First-principles data

Q: What does CCSD(T) with measured sublimation enthalpies give for WF6(g) + 2 NH3(g) → W(s) + N2(g) + 6 HF(g)?
A: The change in enthalpy on reaction, ΔH, at 298 K is 2.73 eV.